DFT results

With SevenNet-l3i5 (machine-learned potential), we obtain for LiSi₂P₃ (space group Imm2) (+0.75% shear strain between [001] and [100]) a strain energy per atom of 0.126 meV atom⁻¹ and a shear stress component of 0.282 GPa. With r²SCAN+D3(BJ), we obtain for Hf₃S₃Se₂Te (space group P3m1) (+1.5% biaxial strain in the (0001) plane) a V/N of 25.2 A^3/atom. With DFT-PBEsol, we obtain for InCl (space group Cmcm) (+1.5% biaxial strain in the (001) plane) a lowest optical phonon frequency at Γ (imaginary shown as negative) of 24.30 cm^-1. With PET-MAD-S 1.6 (machine-learned potential), we obtain for InAlPAs (space group Pmm2) (+0.75% uniaxial strain along [001]) a V/N of 24.3 A^3/atom. Calculations on BaPtIn₅ (space group P4/mmm) with AM05 yield a V/N of 25.5 A^3/atom. Calculations on Lu₂AsTe (space group R3m) with SevenNet-0 (machine-learned potential) yield a formation energy from the elements of -1.34 eV/atom. With DFT-r2SCAN, we obtain for B19 VPt (remark: without LO-TO splitting) a highest-frequency Γ mode without LO–TO splitting of 260 cm^-1. Calculations on Ag3NbSe2Te2 (space group Cmm2) with DFT-r2SCAN yield a formation energy from the elements of -0.41 eV/atom. Calculations on Zr5V (space group C2/m) with HISS yield a calculated energy band gap of 0.00 eV. Calculations on ScTiFe4 (space group F-43m) with DFT-r2SCAN (remark: doubtful; without LO-TO splitting) yield a highest-frequency Γ mode without LO–TO splitting of 365 cm^-1. Calculations on ScNi₄Al (space group Cmmm) with DFT-PBEsol yield a V/N of 12.9 A^3/atom. With DFT-r2SCAN, we obtain for VW₃CN₃ (space group Amm2) an electrical resistivity at 300 K of 20.8 μΩ cm. With MS0, we obtain for Fr₄AuBr₃ (space group Cmmm) a formation energy from the elements of -1.50 eV/atom. With DFT (LDA), we obtain for Pt5AlGe (space group P4/mmm) a formation energy from the elements of -0.57 eV/atom. With OFR2, we obtain for Sc₃Ga (space group I4/mmm) a V/N of 20.8 A^3/atom. Calculations on In₃Ga₅P₂As₆ (space group R3m) (at 2 GPa) with DFT-r2SCAN yield a V/N of 23.5 A^3/atom. With PET-OMAD-S (machine-learned potential), we obtain for YPd₂Si₂ (space group I4/mmm) (remark: without LO-TO splitting) a highest-frequency Γ mode without LO–TO splitting of 442 cm^-1. With DFT-HSE06, we obtain for L12 CrPd₃ (+2.25% shear strain between [110] and [001]) (remark: not the ground state) a magnetic moment of 0.87 Bohr magnetons per atom. Calculations on ScInW₂O₈ (space group P3̄m1) (at 6 GPa) with DFT-r2SCAN yield a V/N of 16.0 A^3/atom. With BEEF-vdW, we obtain for TaZrVN₃ (space group P6̄) a V/N of 11.3 A^3/atom. With DFT-HSE06, we obtain for ScIn₃AlN₅ (space group R3m) a calculated energy band gap of 1.48 eV. Calculations on NbRhCo₂Ni₂ (space group Imm2) with DFT-PBEsol yield a formation energy referenced to the F4̄3m phases of NbRhNi₄ and NbRhCo₄ of 24.18 meV atom⁻¹, a Poisson's ratio (Voigt–Reuss–Hill average) of 0.290, a longitudinal sound velocity vl (polycrystalline) of 6.221 km/s, a transverse sound velocity vt of the polycrystalline aggregate of 3.382 km/s and a θD^el of 492.2 K. With PET-OMAD-S (machine-learned potential), we obtain for La₂Ga₃C (space group Imm2) a V/N of 20.1 A^3/atom. Calculations on KAlTe2 (space group I-42d) with DFT (LDA) yield a formation energy from the elements of -0.74 eV/atom. Calculations on Cd₃HgS₃Se (space group R3m) with DFT-PBEsol yield an incompressibility of 59 GPa. With DFT-PBEsol, we obtain for LaAgAlIn (space group F4̄3m) (remark: without LO-TO splitting) a highest-frequency Γ mode without LO–TO splitting of 215 cm^-1. Calculations on Tl₂Au₂Se₃S (space group Amm2) (+2.4% uniaxial strain along [010], other dimensions held) with DFT-r2SCAN yield a mean NN distance of 2.695 Å, a smallest first-neighbour distance of sulfur of 2.394 Å and a distance from sulfur to the furthest atom in its first coordination sphere of 2.394 Å. Calculations on BaSeSO₆ (space group R3) (+0.8% biaxial strain in the (0001) plane) with HSE06+D3 yield a lattice constant a of 6.446 Å, a c lattice constant of 17.34 Å, a mass per unit volume of 2.749 g/cc, a mean NN distance of 1.657 Å, a smallest first-neighbour distance of sulfur of 1.437 Å and a distance from sulfur to the furthest atom in its first coordination sphere of 1.437 Å. Calculations on CuAlTe₂ (space group I4̄2d) (-2.4% biaxial strain in the (001) plane, other dimensions held) with DFT-PBEsol yield a strain energy per atom of 12.97 meV atom⁻¹ and a direction-averaged in-plane stress σip (positive for tension) of -3.409 GPa. With DFT (LDA), we obtain for WInO₄ (space group Cmmm) (+3% biaxial strain in the (001) plane) a V/N of 12.2 A^3/atom. With DFT-PBEsol, we obtain for TiTaWAl (space group Pmmm) a density of states within about 0.2 eV of the Fermi energy of 0.841 states/eV per atom, an average vF of 3.275 10⁵ m/s, an arithmetic mean of the Voigt and Reuss shear moduli of 62.63 GPa, an E_Hill of 169.0 GPa, a polarization-averaged intraband plasma energy of 4.398 eV and a direction-averaged ρλ of 10.19 10⁻¹⁶ Ω m². Calculations on Zn₃Al (space group C2/m) (-2% biaxial strain in the (010) plane) with HISS yield a lowest optical phonon frequency at Γ (imaginary shown as negative) of 82.70 cm^-1.